Computed values

monoclinic hafnium dioxide, Nb replacing Hf adjacent to Lu replacing Hf (Nb_Hf–Lu_Hf), lowest-energy structure taken separately for each charge by HSE06 hybrid DFT (remark: the supercell may bias an open shell's anisotropy; its two charges lie on unlike sites or axes; not checked against measurements) => transition level above the valence band top at a hydrostatic volume change of -1.5% (0/-1) 4.072 eV, transition level above the valence band top at a hydrostatic volume change of +1.5% (0/-1) 3.978 eV, transition level above the valence band top at -2% biaxial strain in the (001) plane (0/-1) 4.198 eV, transition level above the valence band top at +2% biaxial strain in the (001) plane (0/-1) 3.884 eV, transition level above the valence band top at -1% strain under uniaxial stress along [100] (0/-1) 4.071 eV, transition level above the valence band top at +1% strain under uniaxial stress along [100] (0/-1) 3.959 eV
amorphous indium gallium zinc oxide with an atomic ratio of In:Ga:Zn = 1:4:1, H atom (of a hydroxyl; nearest O at 0.965 and 2.16 Å; its O has In at 2.08 Å (which has 5 O), Ga at 2.13 Å (5 O), In at 2.36 Å (6 O)) at interstitial H (charge -1; as a hydroxyl; nearest metals Ga at 2.5 Å, Ga at 2.7 Å, In at 2.7 Å, In at 2.7 Å and Zn at 2.8 Å) by LAK on r2SCAN geometries (remark: such values missed their lab check, which had only other elements; a learned potential made the glass; metals trap two of the electrons, and in HSE06 such forms are almost never as stable as charge +1; includes a lasting rearrangement of the glass) => quadrupole coupling C_Q of ²H 0.297 MHz, field-gradient asymmetry η 0.03
aqueous-phase reaction in which peroxyacetic acid oxidizes the Ge-Ge bond of the germanium model cluster GeH2(GeH3)-GeH3, 3 extra explicit waters, c(etchant) = 1 mol/L, oxidation in one step by ωB97M-V/SMD//B3LYP-D4 (remark: this method missed its lab check; probably too high, as this functional overestimates saddles with a long O-O bond; ωB97M-V's barriers for Ge and SiGe are far above those from measured etch rates) => log10 of the Eyring rate per bond in s⁻¹ (25 °C, 1 mol/L of etchant) -12.9, log10 of the second-order Eyring rate constant per bond in L mol⁻¹ s⁻¹ (25 °C, dilute limit) -12.9
an O vacancy with Mg in place of Hf beside it near the interface of amorphous HfO2 on amorphous SiO2, 1.2 Å into the amorphous HfO2 from interface 1 by HSE06 hybrid DFT (remark: one site in one model; this method missed its lab check) => isotropic O-17 hyperfine coupling of the atom with the most spin (charge state +1) -45.6 MHz
fluorinated wurtzite ZnO(10-10), with 11.9 F per nm², C atom (bonded to 2 H, O and C) of intact adsorbed EtOH, coverage 0.75 per nm² by HSE06 ΔSCF on r2SCAN+rVV10 geometries (remark: not checked against measurements; the surface is metastable, as it has a lower form) => core-level C 1s binding-energy shift (relative to C bonded to 2 H, O and C in gaseous EtOH) 0.19 eV
non-crystalline Ga2O3, Ga atom (with a share of the trapped electrons; neighbours O at 1.90, 1.93 and 1.96 Å; nearest metal Ga at 2.43 Å; 1.86 Å from the defect) at an O vacancy holding one H (charge -1; as H on metal; the missing O was bonded to 3 Ga; nearest metals Ga at 1.9 Å, Ga at 1.9 Å, Ga at 2.0 Å, Ga at 2.6 Å and Ga at 3.2 Å) by HSE06 ΔSCF on r2SCAN geometries (remark: not checked against measurements; a learned potential made the glass; metals trap two of the electrons; without the cell's charged background, about 0.2 eV higher per unit of positive charge) => core-level Ga 2p binding-energy shift (relative to its element's mean in the defect-free film) -0.48 eV
2×1-reconstructed Ge(100) with each dimer atom terminated by one H, reaction Ge-H* + Ti(OiPr)4 → Ge-Ti(OiPr)3* + iPrOH (ligand exchange on a hydrogen-ended surface), 1.28 nm² simulation cell by rev-vdW-DF2//r2SCAN+rVV10 (remark: not checked against measurements) => adsorption energy before reaction (negative if bound) -0.74 eV, reaction energy (from the separated reactants to the separated products) 0.09 eV, reaction energy (from the separated reactants to the adsorbed products, before desorption) -0.34 eV, desorption energy of the gaseous product 0.42 eV
interstitial H near the interface of SiO2 on relaxed Si0.75Ge0.25(001), Si0.75Ge0.25 side of interface 1, 0.2 Å in, coordinated by 2 Si when charged +1 and by 1 Si when charged -1 by r2SCAN meta-GGA (remark: one site in one model; shallow levels aren't counted; its depth differs with its charge) => stable charge with the Fermi level at the VBM of Si0.75Ge0.25 1 e, stable charge with the Fermi level at the CBM of Si0.75Ge0.25 -1 e
non-crystalline In-Ga oxide of metal composition In:Ga = 2:1, O atom (neighbours Ga at 1.84 Å (which has 4 O), Ga at 1.86 Å (5 O), In at 2.05 Å (6 O); 3.53 Å from the defect) at an O vacancy with one H 4.3 Å away (charge -1; as H on metal; the missing O was bonded to 2 In and 1 Ga; the metals nearest to the vacant site are In at 1.8 Å, In at 2.0 Å, In at 2.2 Å, In at 2.3 Å and In at 3.8 Å) by r2SCAN meta-GGA (remark: such values missed their lab check; a learned potential made the glass; it may ionize in a larger cell; metals trap two of the electrons, and in HSE06 such forms are almost never as stable as charge +1) => quadrupole coupling C_Q of ¹⁷O 4.72 MHz, field-gradient asymmetry η 0.43
anatase TiO2 (space group I41/amd), N on O's site, net spin 0 μB at charge +1 and 1 μB at charge 0, in a metastable form at charge +1 by DD-r2SCAN (remark: one charge is never the lowest (negative U); a lower electronic state was found; such values missed their lab check) => relaxation energy (charge +1, from the geometry of charge 0) 0.81 eV, Huang Rhys factor (charge +1, from the geometry of charge 0) 16, effective phonon energy (charge +1, along the +1/0 configuration coordinate) 41 meV, relaxation energy (charge 0, from the geometry of charge +1) 0.99 eV, Huang Rhys factor (charge 0, from the geometry of charge +1) 18, effective phonon energy (charge 0, along the +1/0 configuration coordinate) 48 meV
CH2CF2 on Ir(100) by r2SCAN+rVV10//rev-vdW-DF2 (remark: the same calculation in rev-vdW-DF2 missed its lab check on binding energies) => harmonic free energy of adsorption at 10 Pa (200 °C) -0.65 eV, harmonic free energy of adsorption at 10 Pa (300 °C) -0.39 eV, harmonic free energy of adsorption at 10 Pa (400 °C) -0.13 eV
amorphous indium gallium zinc oxide with an atomic ratio of In:Ga:Zn = 4:1:1, O atom (bonded to 4 In; 2.59 Å from the defect) at an O vacancy (charge +2; the missing O was bonded to 3 In and 2 Zn; nearest metals In at 2.3 Å, Zn at 2.5 Å, In at 2.5 Å, Zn at 2.5 Å and In at 2.6 Å) by HSE06 on r2SCAN geometries (remark: such values missed their lab check; a learned potential made the glass; includes a lasting rearrangement of the glass) => quadrupole coupling C_Q of ¹⁷O 3.85 MHz
Cl_i in a-Ga-Zn-O (Ga:Zn = 1:1), mean value over the sites by HSE06 hybrid DFT (remark: a learned potential made the glass; not checked against measurements; a lower hop is often missed; one hop doesn't show how mobile it is) => lowest single-hop barrier (charge -1, Cl moves to another place) 1.34 eV
gold dialuminide (space group Fm-3m), free-standing [100] nanowire (d = 1.17 nm), modeled as a periodic Al24Au12 cell of 36 atoms by RPBE on rescaled r2SCAN geometries (remark: partly reconstructed from the ideal cut) => density of states at the Fermi level 0.730 states/(eV atom)
polar orthorhombic (Pca21) HfO2 with S on 6.25% of the anion sites, stress-free, Hf32O60S4 cell by r2SCAN meta-GGA => mean static permittivity (at fixed strain) 25.0, static permittivity along the long axis a (at fixed strain) 21.4, static permittivity along b (at fixed strain) 25.0, static permittivity along the polar axis c (at fixed strain) 28.7
regular Si atom (as a self-trapping site) near the interface of SiO2 on Si3N4, layer: amorphous Si3N4, distance from interface 1: 5.4 Å, bonded atoms: 4 N by HSE06 hybrid DFT (remark: one site in one model; the carrier is trapped on other atoms nearby; this method missed its lab check) => vertical level above valence band of amorphous Si3N4 (charge -1 to 0) 1.82 eV, relaxation energy after the vertical transition (charge -1 to 0) 1.50 eV, mass-weighted displacement ΔQ between the charge states (0/-1) 3.5 amu^½ Å
wurtzite ZnO doped with Y (12.5% of cation sites), charge-compensated by cation vacancies (6.25% of cation sites), stress-free, Zn39Y6O48 SQS supercell, one configuration, monodomain by r2SCAN meta-GGA (remark: the same calculation in r2SCAN+rVV10 missed its lab check) => piezoelectric constant d33 13.5 pm/V, piezoelectric constant d31 -5.6 pm/V, piezoelectric constant d15 -12.1 pm/V, piezoelectric constant d33,f of a clamped film (along c) 8.23 pm/V
cadmium(II) telluride (space group F-43m), under uniaxial compression along [111], all other stress components relaxed by r2SCAN meta-GGA (remark: past the first instability in r2SCAN) => volume change (at 26% compressive strain) -14.2 %, volume change (at 28% compressive strain) -15.7 %, volume change (at 30% compressive strain) -17.2 %
Ni(TMEDA)Cl2 + SiH(CH3)3 → NiH(TMEDA)Cl + SiCl(CH3)3 (ligand exchange, gas phase), tmeda: tetramethylethylenediamine by r2SCAN-D4//ωB97X-D3(BJ) (remark: not checked against measurements) => activation enthalpy at 298 K (from separated reactants, triplet path) 72.3 kJ/mol
zinc(II) sulfide (space group F-43m), Zn-site Cu at the 30° S-core Shockley partial, Burgers vector 1/6⟨112⟩, line along ⟨110⟩, glide plane (111), core structure: glide set, unreconstructed, one defect per 15.2 Å of line by r2SCAN meta-GGA => distance from Cu to its nearest atom (in the bulk, charge -1) 2.30 Å, Löwdin charge of Cu (in the bulk, charge -1) 0.68 e
bixbyite In2O3 (space group Ia-3), Ir on In's site, charge +1, spin 1/2, on the In site with 6 O at a mean 2.18 Å, about Ci symmetry, nucleus: In with 6 O at 2.13 to 2.26 Å, 3.35 Å from the atom with the most spin, mean of 2 alike by r2SCAN on HSE06 geometries => quadrupole coupling eQVzz/h of ¹¹⁵In 148 MHz, net spin on the atom (in its Voronoi cell) -0.001 electrons
4H-carborundum, missing C atom adjacent to vanadium replacing Si, 4H polytype, charge +2, spin 1/2, on the hexagonal site of C and the quasi-cubic site of Si, about Cs symmetry, nucleus: C with 3 Si at 1.89 to 1.90 Å and 1 V at 2.06 Å, 2.06 Å from the atom with the most spin by HSE06 hybrid DFT => isotropic ¹³C hyperfine coupling a -24.3 MHz, axial ¹³C hyperfine coupling b (A∥ = a + 2b) 1.57 MHz, net spin on the atom (in its Voronoi cell) -0.015 electrons, net s spin on the atom (in its PAW sphere) -0.004 electrons, net p spin on the atom (in its PAW sphere) -0.019 electrons
non-crystalline In-Zn oxide of metal composition In:Zn = 1:5, O atom (bonded to 4 Zn; 3.55 Å from the defect) at interstitial H (charge +1; as a hydroxyl; nearest metals Zn at 2.2 Å, Zn at 2.4 Å, Zn at 2.5 Å, Zn at 2.6 Å and Zn at 3.0 Å) by HSE06 on r2SCAN geometries (remark: such values missed their lab check; a learned potential made the glass; includes a lasting rearrangement of the glass) => quadrupole coupling C_Q of ¹⁷O 2.12 MHz
single Mg adatom at a densely packed step edge of Al(100) by RPBE (remark: the same calculation in r2SCAN+rVV10 missed its lab check on metal adatoms) => adsorption energy at the step's foot, from the free atom (negative if bound) -1.258 eV